aqueous conversion of [Cu(C2O4)(OH)(H2O)2]⁻ (square pyramidal, doublet, ligand bound by 2 carboxyl O) to [Cu(C2O4)(OH)(H2O)3]⁻ (octahedral, doublet, ligand bound by 2 carboxyl O), balanced by liquid water; ligand, in any protonation state: oxalate by ωB97M-V/SMD//B3LYP-D4 with 12 explicit outer waters and a learned potential's vibrations (remark: not checked against measurements; unsure by about 10 kJ/mol) -> standard Gibbs energy change at 25 °C 2.0 kJ/mol
aqueous conversion of [Ni(C2H7NO)2(H2O)2]²⁺ (octahedral, triplet, ligand bound by 2 alcohol OH and 2 amine N, protonated at coordinated alcohol O ×2) to [Ni(C2H7NO)2(H2O)3]²⁺ (octahedral, triplet, ligand bound by 2 alcohol OH and 1 amine N, protonated at coordinated alcohol O ×2), balanced by liquid water; ligand, in any protonation state: ethanolamine by ωB97M-V/SMD//B3LYP-D4 with no outer waters (remark: not checked against measurements) -> standard Gibbs energy change at 25 °C 34.0 kJ/mol
aqueous conversion of [Si(C7H5O3)(OH)3] (tetrahedral, singlet, ligand bound by 1 carboxyl O, protonated at phenolic O) to [Si(C7H4O3)(OH)2] (tetrahedral, singlet, ligand bound by 1 carboxyl O and 1 phenolic O), balanced by liquid water; ligand, in any protonation state: salicylate by LC-ωPBE-D3(BJ)/SMD//B3LYP-D4 with no outer waters (remark: not checked against measurements) -> standard Gibbs energy change at 25 °C 6.5 kJ/mol
aqueous conversion of [In(C5H10NO2S)(H2O)4]²⁺ (capped trigonal prismatic, singlet, ligand bound by 1 amine N, 1 carboxyl O and 1 thioether S) to [In(C5H11NO2S)(OH)(H2O)4]²⁺ (octahedral, singlet, ligand bound by 1 carboxyl O, protonated at amine N), balanced by liquid water; ligand, in any protonation state: L-methioninate by ωB97M-V/SMD//B3LYP-D4 with 12 explicit outer waters and a learned potential's vibrations (remark: not checked against measurements; unsure by about 10 kJ/mol) -> standard Gibbs energy change at 25 °C 9.0 kJ/mol
aqueous conversion of [TiOCl2(H2O)3] (octahedral, singlet) to [TiCl2(OH)2(H2O)2] (octahedral, singlet), water gained or lost referenced to the liquid by ωB97M-V/SMD//B3LYP-D4 with 12 explicit outer waters and a learned potential's vibrations (remark: not checked against measurements; unsure by about 10 kJ/mol) -> standard Gibbs energy change at 25 °C 11.0 kJ/mol
aqueous conversion of [Zr(C10H12N2O8)(H2O)2] (dodecahedral, singlet, ligand bound by 2 amine N and 4 carboxyl O) to [Zr(C10H12N2O8)(H2O)] (pentagonal bipyramidal, singlet, ligand bound by 2 amine N and 4 carboxyl O), balanced by liquid water; ligand, in any protonation state: ethylenediaminetetraacetate by ωB97M-V/SMD//B3LYP-D4 with no outer waters (remark: not checked against measurements) -> standard Gibbs energy change at 25 °C 16.0 kJ/mol
aqueous conversion of [TiO(CH4N2O)(OH)2(H2O)2] (octahedral, singlet, ligand bound by 1 carbonyl O) to [Ti(CH4N2O)(OH)4] (trigonal bipyramidal, singlet, ligand bound by 1 carbonyl O), balanced by liquid water; ligand, in any protonation state: urea by ωB97M-V/SMD//B3LYP-D4 with 12 explicit outer waters and a learned potential's vibrations (remark: not checked against measurements; unsure by about 10 kJ/mol) -> standard Gibbs energy change at 25 °C 3.0 kJ/mol
aqueous conversion of [In(S2O3)(H2O)5]⁺ (octahedral, singlet, ligand bound by 1 S) to [In(S2O3)(H2O)6]⁺ (pentagonal bipyramidal, singlet, ligand bound by 1 S), balanced by liquid water; ligand, in any protonation state: thiosulfate by ωB97M-V/SMD//B3LYP-D4 with no outer waters (remark: not checked against measurements) -> standard Gibbs energy change at 25 °C 21.0 kJ/mol
aqueous conversion of [MoF4(OH)2]²⁻ (octahedral, triplet) to [MoOF4(H2O)]²⁻ (octahedral, singlet), water gained or lost referenced to the liquid by PBE0-D3(BJ)/SMD//B3LYP-D4 with no outer waters (remark: not checked against measurements) -> standard Gibbs energy change at 25 °C 90.2 kJ/mol
the aqueous conversion of [Fe(C2H4O7P2)(H2O)4]²⁻ (octahedral, quintet, ligand bound by 2 phosphoryl O, protonated at alcohol O) to [Fe(C2H5O7P2)(OH)(H2O)2]²⁻ (trigonal bipyramidal, quintet, ligand bound by 2 phosphoryl O, protonated at alcohol O and phosphoryl O), balanced by liquid water; ligand, in any protonation state: 1-hydroxyethane-1,1-diphosphonate by LC-ωPBE-D3(BJ)/SMD//B3LYP-D4 with no outer waters (remark: not checked against measurements) -> standard Gibbs energy change at 25 °C 2.1 kJ/mol
aqueous conversion of [CeCl(H2O)7]²⁺ (dodecahedral, doublet) to [CeCl(H2O)8]²⁺ (capped square antiprismatic, doublet), water gained or lost referenced to the liquid by ωB97M-V/SMD//B3LYP-D4 with no outer waters (remark: not checked against measurements) -> standard Gibbs energy change at 25 °C -3.2 kJ/mol
the aqueous conversion of [Hf(H3SiO4)(OH)4(H2O)]⁻ (octahedral, singlet, ligand bound by 1 O, protonated at O ×3) to [Hf(H3SiO4)(OH)4]⁻ (trigonal bipyramidal, singlet, ligand bound by 1 O, protonated at O ×3), balanced by liquid water; ligand, in any protonation state: silicate by r²SCAN-D4/SMD//B3LYP-D4 with no outer waters (remark: not checked against measurements) -> standard Gibbs energy change at 25 °C 9.2 kJ/mol
aqueous conversion of [MoO2(H2PO4)2(H2O)2] (distorted octahedral, singlet, ligand bound by 2 phosphoryl O, protonated at phosphoryl O ×4) to [MoO2(H2PO4)2(H2O)] (octahedral, singlet, ligand bound by 3 phosphoryl O, protonated at phosphoryl O ×4), balanced by liquid water; ligand, in any protonation state: phosphate by LC-ωPBE-D3(BJ)/SMD//B3LYP-D4 with no outer waters (remark: not checked against measurements) -> standard Gibbs energy change at 25 °C 5.2 kJ/mol
the aqueous conversion of [Mn(C2H2N3)(H2O)5]⁺ (octahedral, sextet, ligand bound by 1 ring N) to [Mn(C2H2N3)(H2O)4]⁺ (trigonal bipyramidal, sextet, ligand bound by 1 ring N), balanced by liquid water; ligand, in any protonation state: 1,2,4-triazole by PBE0-D3(BJ)/SMD//B3LYP-D4 with no outer waters (remark: not checked against measurements) -> standard Gibbs energy change at 25 °C 8.2 kJ/mol
aqueous conversion of [NiCl2(H2O)4] (octahedral, triplet) to [NiCl2(H2O)3] (square pyramidal, triplet), water gained or lost referenced to the liquid by PBE0-D3(BJ)/SMD//B3LYP-D4 with no outer waters (remark: not checked against measurements) -> standard Gibbs energy change at 25 °C 12.5 kJ/mol
the aqueous conversion of [Ce(OH)(H2O)7]²⁺ (dodecahedral, doublet) to [Ce(OH)(H2O)6]²⁺ (pentagonal bipyramidal, doublet), balanced by liquid water by r²SCAN-D4/SMD//B3LYP-D4 with no outer waters (remark: not checked against measurements; Ce's f orbital was held fixed, which can move it by several kJ/mol) -> standard Gibbs energy change at 25 °C 3.4 kJ/mol